Relaxed structures from a DFT study of an As vacancy near the interface of HfO2 on Ga-terminated GaAs(001)

They can include metastable forms and reference structures, such as a clean host or a free molecule. Learned potentials proposed many of the starting structures, and made any amorphous part.

A periodic cell (As39Ga48H2Hf38O87, net moment 1 μB), relaxed in HSE06:
214
Lattice="11.3358 0 0 0 11.3358 0 0.2078 -0.655 27.7449" pbc="T T T"
Ga 8.296 0.371 0.235
Ga 5.499 8.317 0.244
Ga 3.366 10.869 0.218
Ga 5.914 2.698 0.45
Ga 11.056 3.056 0.379
Ga 2.499 5.544 0.464
Ga 0.401 8.168 0.575
Ga 8.682 5.591 0.77
As 7.179 9.789 1.527
As 4.343 1.295 1.659
As 9.929 1.38 1.747
As 4.193 6.886 1.75
As 1.666 9.835 1.761
As 1.333 4.072 1.906
As 7.149 4.17 1.945
As 10.116 7.059 2.005
Ga 0.119 -0.072 3.091
Ga 5.795 11.187 3.077
Ga 2.917 2.671 3.164
Ga 5.683 5.615 3.234
Ga 8.577 8.545 3.171
Ga 8.586 2.733 3.294
Ga 2.901 8.35 3.251
Ga 0.091 5.571 3.398
As 1.489 1.302 4.588
As 7.149 1.273 4.598
As 4.298 4.139 4.603
As 7.151 7.06 4.568
As 4.355 9.819 4.561
As 10.031 9.903 4.582
As 9.968 4.153 4.714
As 1.526 6.993 4.734
Ga 2.913 -0.132 5.999
Ga 8.602 -0.065 6.043
Ga 5.759 2.736 6.008
Ga 8.52 5.616 6.038
Ga 5.745 8.437 6.026
Ga 0.064 8.459 6.046
Ga 0.104 2.735 6.052
Ga 2.933 5.546 6.099
As 4.344 1.299 7.385
As 9.955 7.036 7.417
As 7.166 9.845 7.435
As 10.009 1.35 7.467
As 1.504 4.135 7.475
As 7.145 4.173 7.466
As 4.348 7.013 7.463
As 1.488 9.849 7.479
Ga 5.751 -0.073 8.85
Ga 2.982 2.701 8.831
Ga 11.365 5.6 8.806
Ga 0.085 -0.034 8.914
Ga 8.624 2.786 8.899
Ga 5.735 5.6 8.904
Ga 2.882 8.384 8.893
Ga 8.553 8.434 8.863
As 7.176 1.337 10.273
As 1.52 1.421 10.288
As 4.285 4.185 10.272
As 10.073 4.183 10.315
As 1.476 6.898 10.262
As 7.155 7.042 10.322
As 4.338 9.835 10.272
As 9.93 9.878 10.265
Ga 11.362 8.377 11.525
Ga 2.842 -0.111 11.623
Ga 5.788 2.833 11.613
Ga 8.581 5.562 11.659
Ga 8.54 -0.059 11.789
Ga 0.587 3.222 11.82
Ga 2.559 5.198 11.823
Ga 5.655 8.39 11.759
As 10.242 1.522 12.79
As 1.467 9.698 12.933
As 4.396 1.361 13.039
As 4.197 6.849 12.975
As 7.186 4.215 13.136
As 9.839 7.152 13.081
As 6.962 9.86 13.264
Ga 11.094 10.981 14.026
Ga 8.671 2.614 14.22
Ga 2.813 8.231 14.39
Ga 5.597 5.549 14.454
Ga 6.035 0.365 14.635
Ga 8.534 8.625 14.638
Ga 3.715 2.793 14.765
O 7.636 1.258 14.9
O 9.766 9.99 14.926
Ga 11.165 6.774 14.981
O 1.666 6.933 15.183
O 4.376 4.369 15.329
H 3.411 9.2 15.453
O 0.502 -0.083 15.721
O 9.024 3.005 16.048
O 5.995 6.075 16.194
O 3.111 2.093 16.266
O 8.273 7.831 16.347
O 5.775 0.978 16.41
O 10.896 5.616 16.444
O 10.992 8.117 16.374
O 5.574 9.129 16.825
Hf 10.404 10.229 16.906
Hf 1.615 0.928 17.018
Hf 7.804 1.507 17
O 3.299 -0.196 17.117
O 0.742 2.789 17.134
O 8.712 -0.15 17.212
O 3.622 7.219 17.214
Hf 10.367 3.83 17.319
Hf 4.322 5.208 17.303
Hf 1.6 6.993 17.266
Hf 6.43 7.559 17.51
O 2.276 5.104 17.656
Hf 9.783 7.243 17.82
O 1.811 8.96 17.817
Hf 3.888 9.387 17.859
Hf 4.532 1.371 17.967
O 11.346 0.283 18.171
O 4.11 3.442 18.329
O 9.216 5.295 18.376
O 9.152 2.364 18.564
O 10.345 9.121 18.616
O 6.533 1.918 18.651
O 5.432 6.009 18.743
Hf 1.988 3.528 18.878
O 0.246 6.965 18.865
O 7.984 7.746 18.878
O 2.47 1.506 18.955
O 4.893 -0.28 19.093
O 11.261 3.853 19.207
O 5.068 8.411 19.35
Hf 0.892 8.979 19.647
Hf 10.591 1.135 19.854
O 2.565 7.267 20.027
O 2.715 10.06 20.087
Hf 9.607 4.682 20.235
Hf 7.651 2.102 20.309
O 8.832 0.443 20.418
Hf 4.544 6.72 20.539
O 2.277 4.559 20.596
O 0.205 10.738 20.652
Hf 7.933 8.023 20.822
Hf 4.863 9.941 20.804
O 7.706 4.082 20.87
O 0.8 1.869 21.049
O 9.734 2.724 21.095
O 9.258 6.514 21.14
Hf 2.293 0.415 21.176
O 5.034 4.741 21.322
O 6.78 9.673 21.255
O 6.466 6.779 21.36
Hf 1.448 6.382 21.482
O 0.49 8.189 21.494
O 11.156 5.078 21.551
O 9.255 9.368 21.603
O 3.485 2.169 21.732
O 6.743 1.134 21.802
O 4.393 8.313 21.95
O 4.165 -0.081 22.118
Hf 8.071 -0.409 22.26
Hf 3.4 4.055 22.26
O 3.22 6.204 22.429
Hf 11.275 3.12 22.458
Hf 6.679 4.941 22.459
Hf 11.064 9.834 22.625
O 1.609 10.729 22.761
Hf 10.029 6.293 23.117
O 9.886 0.147 23.165
O 1.638 3.877 23.242
Hf 4.713 1.447 23.406
O 7.968 6.235 23.37
O 9.909 4.224 23.544
O 0.682 6.434 23.519
O 6.35 3.023 23.579
O 10.102 8.312 23.731
Hf 4.138 7.619 23.862
O 0.339 1.95 24.018
O 5.552 5.608 24.062
O 7.61 10.235 24.051
O 3.902 3.386 24.214
O 4.34 9.757 24.409
O 2.982 1.086 24.497
O 6.006 7.966 24.599
O 2.295 8.285 24.552
Hf 2.406 10.367 24.716
O 11.496 10.214 24.779
O 5.89 0.697 24.858
Hf 10.551 0.698 25.147
Hf 1.916 2.902 25.095
O 3.331 6.117 25.227
O 9.136 2.144 25.296
Hf 7.123 2.34 25.349
O 9.633 6.261 25.29
Hf 7.39 6.512 25.317
Hf 6.144 9.836 25.288
Hf 1.383 6.552 25.422
O 7.76 4.374 25.525
Hf 9.849 4.225 25.576
O 0.606 4.554 25.575
Hf 9.894 8.787 25.632
Hf 4.736 4.69 25.709
O 7.989 8.336 26.112
O 0.501 1.793 26.456
O 9.554 10.668 26.457
O 5.719 3.064 26.648
O 11.416 7.911 26.55
O 2.482 10.626 26.621
O 3.078 3.871 26.662
O 5.843 6.22 26.709
O 7.317 0.957 27.217
O 5.071 9.261 27.17
H 8.234 5.919 27.471
O 1.753 6.297 27.514
O 10.024 3.733 27.579

A periodic cell (As39Ga48H2Hf38O87, charge -1), relaxed in HSE06:
214
Lattice="11.3358 0 0 0 11.3358 0 0.2078 -0.655 27.7449" pbc="T T T"
Ga 8.289 0.359 0.23
Ga 5.484 8.316 0.248
Ga 3.353 10.857 0.219
Ga 5.903 2.679 0.449
Ga 11.045 3.041 0.373
Ga 2.487 5.53 0.474
Ga 0.383 8.152 0.586
Ga 8.671 5.569 0.775
As 7.17 9.77 1.53
As 4.334 1.271 1.665
As 9.924 1.361 1.746
As 4.188 6.867 1.75
As 1.659 9.813 1.766
As 1.319 4.041 1.907
As 7.139 4.144 1.949
As 10.102 7.03 2.015
Ga 0.107 11.234 3.1
Ga 5.779 11.155 3.091
Ga 2.896 2.631 3.176
Ga 5.669 5.584 3.243
Ga 8.555 8.509 3.185
Ga 8.572 2.703 3.302
Ga 2.888 8.316 3.259
Ga 0.068 5.529 3.41
As 7.134 1.241 4.603
As 1.481 1.251 4.609
As 4.272 4.107 4.598
As 7.135 7.019 4.588
As 4.344 9.774 4.576
As 10.021 9.863 4.582
As 9.943 4.117 4.737
As 1.516 6.944 4.731
Ga 8.588 -0.108 6.044
Ga 5.721 2.697 6.006
Ga 0.048 8.399 6.046
Ga 2.895 11.133 6.039
Ga 0.091 2.693 6.067
Ga 2.914 5.502 6.119
Ga 8.492 5.575 6.084
Ga 5.721 8.383 6.058
As 4.331 1.251 7.391
As 9.956 6.992 7.442
As 7.162 9.794 7.434
As 10 1.295 7.463
As 1.486 4.093 7.492
As 7.062 4.144 7.484
As 4.314 6.96 7.501
As 1.483 9.728 7.505
Ga 2.962 2.647 8.845
Ga 8.561 2.733 8.847
Ga 0.071 -0.138 8.888
Ga 5.735 -0.139 8.852
Ga 11.383 5.577 8.86
Ga 8.541 8.386 8.884
Ga 5.661 5.56 8.998
Ga 2.845 8.258 9.012
As 1.52 1.279 10.231
As 7.182 1.274 10.24
As 9.963 4.154 10.236
As 4.334 9.782 10.278
As 9.936 9.814 10.285
As 4.223 4.085 10.362
As 1.504 6.705 10.447
As 7.13 7.029 10.354
Ga 11.393 8.316 11.544
Ga 5.779 2.7 11.622
Ga 0.457 3.095 11.57
Ga 2.95 -0.093 11.67
Ga 8.553 5.536 11.676
Ga 8.556 -0.069 11.776
Ga 5.687 8.432 11.825
Ga 2.493 4.69 12.155
As 10.238 1.51 12.807
As 1.508 9.683 12.908
As 4.228 6.858 12.958
As 4.331 1.431 13.093
As 7.153 4.181 13.114
As 9.822 7.149 13.099
As 6.965 9.955 13.292
Ga 11.148 10.964 14
Ga 8.671 2.651 14.217
Ga 3.173 3.357 14.239
Ga 2.869 8.239 14.389
Ga 5.577 5.54 14.451
Ga 5.965 0.523 14.644
Ga 8.529 8.676 14.631
O 7.628 1.312 14.92
O 9.78 10.027 14.915
Ga 11.183 6.835 14.99
O 1.685 6.961 15.198
O 4.351 4.375 15.331
O 2.406 2.214 15.425
H 3.359 9.257 15.496
O 0.528 -0.107 15.7
O 9.065 3.049 16.045
O 6.039 6.074 16.189
O 8.289 7.872 16.347
O 11.024 8.181 16.379
O 5.79 1.089 16.462
O 10.898 5.687 16.469
Hf 1.668 1.086 16.796
O 5.621 9.162 16.767
Hf 10.426 10.299 16.893
O 3.4 0.011 17.008
Hf 7.819 1.574 17.001
O 8.729 -0.076 17.216
Hf 4.311 5.215 17.226
O 3.662 7.259 17.158
O 0.734 2.869 17.288
Hf 10.362 3.913 17.347
Hf 1.643 7.05 17.27
Hf 6.424 7.566 17.486
O 2.289 5.166 17.709
Hf 3.936 9.497 17.739
Hf 9.798 7.31 17.807
O 1.879 9.026 17.824
O 11.378 0.372 18.103
Hf 4.617 1.383 18.075
O 4.065 3.41 18.165
O 9.197 5.371 18.386
O 9.166 2.44 18.574
O 10.362 9.192 18.611
O 6.566 1.947 18.718
O 5.42 5.998 18.72
O 2.538 1.551 18.91
Hf 1.965 3.55 18.898
O 0.268 7.05 18.868
O 7.974 7.791 18.866
O 4.922 -0.319 19.067
O 11.256 4.011 19.242
O 5.031 8.429 19.292
Hf 0.907 9.032 19.627
Hf 10.618 1.165 19.787
O 2.577 7.288 20.03
O 2.717 10.112 20.118
Hf 9.607 4.751 20.241
Hf 7.707 2.145 20.348
O 8.867 0.477 20.416
Hf 4.544 6.721 20.475
O 2.281 4.596 20.623
O 0.216 10.794 20.641
Hf 7.924 8.062 20.803
Hf 4.819 9.915 20.798
O 7.718 4.127 20.898
O 0.825 1.945 20.972
O 9.75 2.766 21.084
Hf 2.289 0.461 21.171
O 9.263 6.574 21.155
O 6.763 9.706 21.23
O 5.025 4.763 21.308
O 6.465 6.801 21.334
Hf 1.452 6.423 21.482
O 0.518 8.246 21.49
O 11.149 5.131 21.58
O 9.258 9.398 21.582
O 3.489 2.207 21.738
O 6.778 1.178 21.826
O 4.398 8.304 21.944
O 4.185 -0.045 22.089
Hf 8.066 -0.391 22.242
Hf 3.4 4.098 22.279
Hf 11.279 3.153 22.437
Hf 6.665 4.982 22.45
O 3.2 6.226 22.457
Hf 11.063 9.863 22.609
O 1.606 10.774 22.76
Hf 10.024 6.317 23.125
O 9.872 0.159 23.172
O 1.635 3.897 23.253
Hf 4.71 1.469 23.4
O 7.958 6.256 23.376
O 9.913 4.238 23.547
O 0.673 6.473 23.535
O 6.331 3.051 23.589
O 10.091 8.341 23.72
Hf 4.136 7.623 23.863
O 0.329 1.964 23.993
O 7.584 10.243 24.027
O 5.525 5.628 24.056
O 3.891 3.4 24.226
O 4.338 9.777 24.39
O 2.98 1.101 24.493
O 5.999 7.979 24.611
O 2.302 8.299 24.564
Hf 2.401 10.382 24.712
O 11.499 10.227 24.772
O 5.883 0.716 24.856
Hf 10.541 0.712 25.13
Hf 1.905 2.91 25.09
O 3.329 6.13 25.248
O 9.127 2.157 25.294
Hf 7.114 2.355 25.345
O 9.628 6.279 25.295
Hf 7.387 6.53 25.323
Hf 6.134 9.858 25.28
Hf 1.382 6.561 25.431
O 7.754 4.389 25.521
Hf 9.842 4.238 25.574
O 0.598 4.565 25.579
Hf 9.901 8.797 25.626
Hf 4.729 4.695 25.713
O 7.996 8.351 26.109
O 0.494 1.798 26.44
O 9.55 10.677 26.445
O 11.416 7.918 26.557
O 2.482 10.639 26.617
O 5.717 3.068 26.655
O 3.071 3.872 26.664
O 5.843 6.225 26.711
O 7.303 0.938 27.211
O 5.056 9.255 27.164
H 8.23 5.906 27.476
O 1.734 6.281 27.526
O 10.014 3.72 27.573

A periodic cell (As39Ga48H2Hf38O87, charge -2, net moment 1 μB), relaxed in HSE06:
214
Lattice="11.3358 0 0 0 11.3358 0 0.2078 -0.655 27.7449" pbc="T T T"
Ga 8.3 0.386 0.241
Ga 5.511 8.321 0.248
Ga 3.364 10.875 0.213
Ga 5.918 2.713 0.449
Ga 11.057 3.071 0.378
Ga 2.507 5.56 0.46
Ga 0.406 8.177 0.578
Ga 8.69 5.603 0.777
As 7.194 9.798 1.536
As 4.351 1.302 1.661
As 9.941 1.39 1.753
As 4.206 6.892 1.756
As 1.676 9.841 1.768
As 1.344 4.086 1.905
As 7.159 4.176 1.952
As 10.13 7.065 2.016
Ga 0.136 -0.063 3.109
Ga 5.813 11.2 3.091
Ga 2.929 2.683 3.174
Ga 5.697 5.62 3.25
Ga 8.598 8.559 3.188
Ga 8.6 2.743 3.309
Ga 2.917 8.358 3.265
Ga 0.11 5.581 3.416
As 1.507 1.314 4.601
As 7.171 1.281 4.619
As 4.313 4.143 4.617
As 7.176 7.064 4.574
As 4.375 9.829 4.571
As 10.054 9.913 4.603
As 9.994 4.154 4.728
As 1.543 7.005 4.753
Ga 2.944 -0.109 6.022
Ga 5.776 2.742 6.039
Ga 5.775 8.444 6.036
Ga 8.645 -0.039 6.083
Ga 0.118 2.731 6.095
Ga 2.939 5.542 6.125
Ga 8.556 5.628 6.056
Ga 0.091 8.474 6.09
As 4.364 1.313 7.423
As 9.993 7.029 7.447
As 7.198 9.854 7.437
As 10.045 1.354 7.535
As 1.523 4.128 7.507
As 7.194 4.169 7.47
As 4.375 7.012 7.458
As 1.51 9.896 7.504
Ga 5.794 -0.067 8.874
Ga 2.933 2.645 8.911
Ga 11.329 5.518 8.879
Ga 5.787 5.602 8.89
Ga 2.932 8.427 8.875
Ga 8.591 8.449 8.873
Ga 0.188 0.036 9.037
Ga 8.688 2.846 8.982
As 4.379 4.138 10.233
As 1.497 6.942 10.183
As 7.221 1.327 10.3
As 7.17 7.062 10.302
As 4.379 9.845 10.282
As 9.976 9.869 10.286
As 1.482 1.547 10.496
As 10.161 4.105 10.468
Ga 2.913 -0.048 11.626
Ga 2.831 5.442 11.618
Ga 8.604 5.573 11.61
Ga 11.389 8.341 11.563
Ga 5.795 2.755 11.691
Ga 8.622 -0.046 11.835
Ga 5.756 8.456 11.764
As 10.335 1.523 12.741
As 1.489 9.731 12.899
As 4.306 6.929 13.002
As 4.396 1.323 13.14
As 7.224 4.189 13.117
As 9.926 7.022 13.09
Ga 1.529 4.101 13.233
As 7.092 9.841 13.302
Ga 11.111 10.996 14.052
Ga 8.72 2.544 14.181
Ga 2.717 8.197 14.32
Ga 5.55 5.392 14.421
Ga 0.117 5.765 14.53
Ga 8.717 8.512 14.635
Ga 6.025 0.321 14.701
Ga 3.217 2.872 14.696
O 7.576 1.306 14.918
O 1.589 6.856 15.029
O 9.826 9.953 14.962
O 4.248 4.328 15.303
H 3.257 9.145 15.476
O 0.585 -0.133 15.752
O 9.102 2.931 16.025
O 5.964 5.955 16.154
O 3.194 1.936 16.256
O 8.273 7.709 16.298
O 11.017 5.492 16.37
O 5.868 0.744 16.538
O 10.941 8.106 16.475
O 5.549 8.96 16.711
Hf 10.501 10.157 16.931
Hf 7.863 1.449 16.987
Hf 1.703 0.848 17.076
Hf 1.383 6.936 17.096
O 3.449 7.148 17.055
O 8.799 -0.197 17.217
O 0.785 2.708 17.178
Hf 4.232 5.189 17.235
O 3.383 -0.294 17.337
Hf 10.41 3.766 17.305
Hf 6.501 7.452 17.381
O 2.198 5.08 17.619
Hf 3.8 9.127 17.658
Hf 9.77 7.261 17.843
O 1.712 8.898 17.779
Hf 4.598 1.399 18.004
O 11.419 0.208 18.225
O 4.084 3.461 18.309
O 9.225 5.26 18.316
O 6.61 2.059 18.575
O 9.217 2.31 18.56
O 5.333 6.106 18.674
O 10.311 9.101 18.718
O 7.937 7.75 18.847
Hf 1.974 3.522 18.873
O 0.214 6.892 18.863
O 2.469 1.519 19.008
O 11.265 3.854 19.213
O 4.912 8.533 19.3
O 4.948 0.18 19.509
Hf 0.891 8.951 19.651
Hf 10.591 1.101 19.845
O 2.534 7.302 20.06
O 2.687 10.08 20.117
Hf 9.606 4.691 20.194
Hf 7.651 2.106 20.292
O 8.816 0.436 20.415
Hf 4.51 6.778 20.513
O 2.262 4.566 20.604
O 0.18 10.715 20.681
O 7.696 4.096 20.845
Hf 7.929 8.056 20.785
Hf 4.821 10.013 20.775
O 0.777 1.857 21.065
O 9.715 2.733 21.081
O 9.236 6.521 21.108
Hf 2.313 0.445 21.155
O 6.759 9.689 21.215
O 5.009 4.789 21.29
O 6.46 6.806 21.303
O 11.13 5.085 21.546
Hf 1.431 6.376 21.486
O 0.448 8.169 21.506
O 9.233 9.371 21.62
O 3.507 2.183 21.747
O 6.767 1.175 21.832
O 4.405 8.321 21.959
Hf 8.045 -0.403 22.249
O 4.12 -0.107 22.222
Hf 3.397 4.076 22.252
Hf 11.253 3.13 22.44
Hf 6.664 4.981 22.409
O 3.199 6.217 22.439
Hf 11.057 9.85 22.615
O 1.58 10.773 22.772
Hf 10.013 6.313 23.09
O 9.865 0.155 23.174
O 1.627 3.88 23.225
O 7.954 6.253 23.348
Hf 4.691 1.454 23.411
O 9.894 4.244 23.541
O 0.661 6.426 23.524
O 6.33 3.061 23.587
O 10.094 8.32 23.736
Hf 4.137 7.637 23.849
O 0.31 1.983 24.023
O 5.539 5.63 24.037
O 7.592 10.246 24.047
O 3.881 3.412 24.215
O 2.965 1.113 24.526
O 2.273 8.297 24.524
O 4.331 9.749 24.453
O 6.011 7.98 24.589
Hf 2.401 10.384 24.697
O 11.483 10.225 24.79
O 5.884 0.713 24.867
Hf 10.537 0.71 25.135
Hf 1.9 2.923 25.087
O 3.33 6.138 25.232
O 9.122 2.162 25.297
Hf 7.11 2.361 25.334
O 9.612 6.28 25.284
Hf 7.385 6.528 25.299
Hf 6.146 9.842 25.296
Hf 1.381 6.573 25.413
O 7.753 4.397 25.527
Hf 9.839 4.245 25.566
O 0.599 4.575 25.577
Hf 9.892 8.798 25.63
Hf 4.732 4.703 25.689
O 7.981 8.353 26.111
O 0.495 1.805 26.456
O 9.543 10.681 26.457
O 5.717 3.08 26.648
O 11.409 7.916 26.555
O 2.474 10.616 26.615
O 3.079 3.89 26.658
O 5.844 6.236 26.699
O 7.317 0.967 27.225
O 5.08 9.269 27.186
H 8.235 5.936 27.489
O 1.761 6.314 27.512
O 10.026 3.749 27.576

A periodic cell (As39Ga48H2Hf38O87, charge -2, net moment 1 μB), relaxed in HSE06:
214
Lattice="11.3358 0 0 0 11.3358 0 0.2078 -0.655 27.7449" pbc="T T T"
Ga 8.301 0.376 0.242
Ga 3.376 10.875 0.227
Ga 5.506 8.321 0.253
Ga 11.063 3.058 0.387
Ga 5.926 2.709 0.463
Ga 2.507 5.55 0.471
Ga 0.414 8.174 0.581
Ga 8.696 5.598 0.787
As 7.189 9.799 1.539
As 4.356 1.303 1.672
As 9.936 1.384 1.757
As 4.202 6.893 1.761
As 1.679 9.841 1.773
As 1.34 4.083 1.915
As 7.16 4.178 1.963
As 10.131 7.07 2.018
Ga 0.134 -0.062 3.118
Ga 5.815 11.202 3.107
Ga 2.928 2.684 3.185
Ga 8.595 8.562 3.195
Ga 8.601 2.743 3.321
Ga 5.693 5.624 3.259
Ga 2.916 8.361 3.278
Ga 0.11 5.589 3.427
As 1.502 1.318 4.608
As 7.171 1.285 4.634
As 4.305 4.15 4.624
As 7.168 7.074 4.578
As 4.371 9.836 4.583
As 10.049 9.917 4.611
As 9.993 4.161 4.734
As 1.54 7.014 4.769
Ga 2.932 -0.106 6.038
Ga 5.765 2.749 6.049
Ga 8.646 -0.036 6.101
Ga 0.122 2.745 6.104
Ga 2.937 5.551 6.144
Ga 8.547 5.637 6.06
Ga 0.087 8.489 6.111
Ga 5.769 8.452 6.051
As 4.349 1.321 7.433
As 10.04 1.379 7.542
As 1.516 4.141 7.527
As 7.173 4.189 7.467
As 4.365 7.029 7.475
As 9.982 7.038 7.452
As 1.497 9.917 7.533
As 7.194 9.859 7.454
Ga 5.779 -0.062 8.884
Ga 2.969 2.697 8.93
Ga 11.317 5.544 8.896
Ga 5.78 5.621 8.908
Ga 2.902 8.422 8.902
Ga 8.595 8.46 8.894
Ga 8.66 2.866 8.97
Ga 0.164 0.076 9.071
As 1.483 6.931 10.23
As 7.205 1.348 10.287
As 4.36 4.198 10.27
As 7.187 7.06 10.333
As 4.368 9.834 10.285
As 9.965 9.907 10.303
As 1.558 1.543 10.53
As 10.16 4.085 10.457
Ga 8.59 5.508 11.62
Ga 11.406 8.398 11.557
Ga 2.984 -0.045 11.687
Ga 5.773 2.77 11.667
Ga 2.667 5.316 11.741
Ga 8.581 -0.02 11.848
Ga 5.699 8.409 11.769
As 10.342 1.588 12.741
Ga 1.292 3.386 12.754
As 1.506 9.742 12.945
As 4.237 6.877 12.992
As 7.191 4.191 13.139
As 9.854 7.124 13.064
As 4.36 1.437 13.157
As 6.978 9.876 13.276
Ga 11.07 -0.324 14.007
Ga 8.714 2.582 14.192
Ga 5.521 5.419 14.445
Ga 2.8 8.236 14.379
Ga 6.008 0.417 14.601
Ga 8.548 8.601 14.607
Ga 3.031 3.009 14.679
O 7.63 1.277 14.906
O 9.778 9.962 14.935
Ga 11.17 6.764 14.97
O 1.669 6.919 15.183
O 4.242 4.351 15.338
H 3.398 9.152 15.505
O 0.494 -0.092 15.723
O 9.055 2.978 16.054
O 5.999 5.979 16.178
O 3.146 2.047 16.277
O 8.294 7.763 16.325
O 5.822 0.869 16.439
O 11.008 8.102 16.383
O 10.916 5.612 16.461
O 5.609 9.04 16.78
Hf 10.415 10.217 16.892
Hf 1.631 0.912 16.998
Hf 7.804 1.483 16.98
O 3.286 -0.242 17.111
O 8.731 -0.16 17.222
O 0.753 2.777 17.158
O 3.619 7.171 17.201
Hf 10.377 3.817 17.312
Hf 4.301 5.149 17.27
Hf 1.599 6.962 17.259
Hf 6.462 7.468 17.456
O 2.26 5.074 17.672
Hf 9.797 7.226 17.812
O 1.83 8.922 17.832
Hf 3.921 9.333 17.78
Hf 4.526 1.353 17.897
O 11.353 0.267 18.18
O 4.096 3.414 18.35
O 9.219 5.278 18.373
O 6.526 1.922 18.636
O 9.148 2.36 18.586
O 10.349 9.104 18.616
O 5.436 5.981 18.727
Hf 1.993 3.489 18.886
O 0.251 6.947 18.886
O 7.985 7.715 18.862
O 2.458 1.467 18.979
O 4.886 -0.311 19.054
O 11.254 3.822 19.223
O 5.043 8.392 19.333
Hf 0.889 8.972 19.637
Hf 10.592 1.138 19.84
O 2.573 7.241 20.031
O 2.697 10.047 20.125
Hf 9.608 4.665 20.229
Hf 7.643 2.096 20.283
O 8.832 0.441 20.415
Hf 4.55 6.705 20.499
O 2.265 4.538 20.611
O 0.191 10.734 20.66
Hf 7.928 8.017 20.797
Hf 4.841 9.932 20.759
O 7.7 4.073 20.861
O 0.793 1.863 21.058
O 9.728 2.72 21.116
O 9.252 6.504 21.138
Hf 2.292 0.415 21.165
O 6.773 9.668 21.218
O 5.029 4.732 21.325
O 6.471 6.767 21.347
Hf 1.447 6.374 21.47
O 0.493 8.185 21.497
O 11.15 5.073 21.556
O 9.249 9.356 21.595
O 3.484 2.167 21.745
O 6.734 1.13 21.793
O 4.4 8.297 21.937
O 4.172 -0.086 22.102
Hf 8.058 -0.419 22.233
Hf 3.395 4.056 22.267
Hf 6.679 4.938 22.445
O 3.205 6.195 22.439
Hf 11.272 3.117 22.457
Hf 11.062 9.835 22.614
O 1.601 10.736 22.768
Hf 10.026 6.292 23.108
O 9.869 0.133 23.175
O 1.637 3.869 23.257
Hf 4.721 1.437 23.39
O 7.967 6.227 23.369
O 0.675 6.428 23.523
O 6.355 3.014 23.579
O 9.911 4.226 23.555
O 10.099 8.311 23.728
Hf 4.131 7.62 23.84
O 0.333 1.945 24.021
O 7.584 10.227 24.025
O 5.558 5.596 24.061
O 3.906 3.382 24.22
O 4.335 9.756 24.4
O 2.985 1.083 24.496
O 2.292 8.284 24.544
O 5.996 7.958 24.594
Hf 2.402 10.368 24.712
O 11.494 10.21 24.786
O 5.888 0.696 24.865
Hf 10.544 0.694 25.143
Hf 1.917 2.894 25.097
O 3.332 6.117 25.224
O 9.134 2.146 25.301
O 9.627 6.268 25.294
Hf 7.384 6.51 25.311
Hf 6.139 9.829 25.279
Hf 7.119 2.338 25.353
Hf 1.385 6.549 25.419
O 7.759 4.375 25.53
Hf 9.846 4.232 25.583
O 0.605 4.555 25.584
Hf 9.896 8.779 25.629
Hf 4.734 4.69 25.709
O 7.983 8.34 26.098
O 0.501 1.789 26.46
O 9.545 10.663 26.453
O 11.418 7.909 26.553
O 2.495 10.622 26.621
O 5.721 3.068 26.654
O 3.077 3.873 26.664
O 5.844 6.222 26.711
O 7.327 0.971 27.224
O 5.078 9.263 27.17
H 8.246 5.918 27.478
O 1.764 6.303 27.513
O 10.029 3.737 27.585
